crystal	system	method	remark	result
atomic N adsorbed on bare α-quartz SiO2(0001), closed by siloxane bridges	coverage 0.70 per nm²	HSE06-D3//r2SCAN+rVV10	not checked against measurements; at best metastable, as a reacted form is lower in r2SCAN+rVV10	adsorption energy, defined as E(adsorbate/surface) − E(surface) − E(free adsorbate) -0.07 eV; E_ad referenced to 0.5 N₂ 4.84 eV
ZrCl₄ adsorbed on Si(111) with monolayer CH₃ termination of the top Si atoms	undissociated, 0.87 molecules/nm²	rev-vdW-DF2//r2SCAN+rVV10	not checked against measurements	adsorption energy, defined as E(adsorbate/surface) − E(surface) − E(free adsorbate) -0.34 eV